| Formula | Space group | System | Functional | Remark | Result | experimental value |
|---|---|---|---|---|---|---|
| Zr$_3$TiS | Pm$\bar{3}$m | - | SCAN | - | volume 22.1 Å^3/atom | - |
| Y2Al3Si2 | C2/m | - | r2SCAN+rVV10 | - | mean density of states in a window of roughly ±0.2 eV centred on E$_F$ 0.279 states/eV per atom | - |
| 15R-zinc(II) sulfide | - | under biaxial strain of +4.5% in the (0001) plane | TPSS | - | average electron effective mass 0.17 m0 | unstrained ZnS (phase not stated): electron mass = 0.28 m_e (300 K) |
| Hf3RhNi2Al3 | P-62m | - | r2SCAN+rVV10 | - | volume 15.9 Å^3/atom | - |
| Mg3N2 | P-3m1 | +1.5% biaxial strain in the (11-20) plane | r2SCAN | - | directionally averaged hole effective mass (harmonic mean) 0.464 m0; E(ε) − E(0) 3.349 meV/atom; avg. in-plane stress (+ = tension) 3.078 GPa | - |
| CoPt$_2$Ni$_5$ | I4/mmm | +0.75% uniaxial deformation along [001] | r2SCAN | - | mean density of states in a window of roughly ±0.2 eV centred on E$_F$ 1.010 states/eV per atom; spin polarization near the Fermi level -65.68 %; largest single-site spin moment (m$_{max}$) 2.110 μ_B | - |
| YZn3Al2 | Cmmm | - | PET-OMat-S (machine-learned potential) | without LO-TO splitting | highest optical phonon frequency at Γ 346 cm⁻¹ | - |
| Ti3Se4 | C2/m | +1.2% shear strain between [010] and [001] | r2SCAN-L | - | mean density of states in a window of roughly ±0.2 eV centred on E$_F$ 0.712 states/eV per atom; spin polarization near the Fermi level 23.86 % | - |
| sulphur | C2/c | - | HSE06+D3 | - | lattice parameter a 12.84 Å; lattice parameter b 10.53 Å; unit-cell parameter c 8.719 Å; D$_{calc}$ 1.897 g/cc; average distance from each atom to its closest neighbor 2.027 Å; cell angle beta (conventional cell) 107.9 degrees | S (Fddd): density = 2 g/cm³ (293 K, crystalline) |
| CoNiAs | Pnma | - | OFR2 | - | mean density of states in a window of roughly ±0.4 eV centred on E$_F$ 0.635 states/eV per atom; energy per atom referenced to the P$\bar{6}$2m structure -58.75 meV/atom | - |
| Cu$_2$SiSe$_3$ | P2$_1$/c | - | HLE17 | - | calculated bandgap energy 1.54 eV | - |
| Co$_3$PdNi$_4$ | C2/m | under biaxial strain of -1% in the (100) plane | PBEsol | - | mean density of states in a window of roughly ±0.2 eV centred on E$_F$ 1.092 states/eV per atom; spin polarization near the Fermi level -70.85 %; largest single-site spin moment (m$_{max}$) 1.720 μ_B; E(ε) − E(0) 2.176 meV/atom; avg. in-plane stress (+ = tension) -3.265 GPa | - |
| SrZrWO$_6$ | P312 | - | PBEsol | doubtful | directionally averaged hole effective mass (harmonic mean) 3.057 m0 | - |
| Nb$_3$Mo$_3$GaGe | R3 | - | PET-OMAD-S (machine-learned potential) | - | Voigt–Reuss–Hill shear modulus 87.65 GPa; modulus of elasticity (Hill average) 227.6 GPa; elastic stiffness coefficient c$_{11}$ 301.4 GPa; elastic stiffness coefficient c$_{12}$ 127.2 GPa; elastic stiffness coefficient c$_{13}$ 137.2 GPa; elastic stiffness coefficient c$_{33}$ 289.3 GPa | - |
| GaNbO4 | Cmmm | - | PET-OMat-S (machine-learned potential) | - | Voigt–Reuss–Hill shear modulus 92.48 GPa; modulus of elasticity (Hill average) 235.3 GPa; Poisson's ratio from the Hill-averaged bulk and shear moduli 0.272; polycrystalline longitudinal elastic wave velocity v$_l$ 7.340 km s⁻¹; aggregate shear-wave velocity V$_S$ 4.106 km s⁻¹; θ$_D$ from the mean sound velocity 604.0 K | - |
| C₆H₁₄AgN₄O₁₂ | P-1, No. 2 | -1% equibiaxial strain in (001) | rVV10 | - | E(ε) − E(0) 0.280 meV/atom; avg. in-plane stress (+ = tension) -0.458 GPa | - |